1. Ag₄LiZn₃ (Im3̄m, No. 229): r²SCAN (remark: doubtful) formation energy referenced to the Pm3̄m phases of AgZn and AgLi -33.36 meV atom⁻¹